Computed values

## copper aluminum oxide (Cu₇Al₂O₁₀) (P1̄)
r2SCAN+U+rVV10 results
ΔEf: -1.47 eV atom⁻¹

## Gd₄Cr₄SiO₂₀ (C2/m)
r2SCAN results
ΔEf: -2.69 eV atom⁻¹

## tantalum tungsten boride (TaW₃B₄) (Pm)
r2SCAN results
ΔEf: -0.49 eV atom⁻¹

## LaRu3Rh3As4 (P-6m2)
LDA results
ΔEf: -0.58 eV atom⁻¹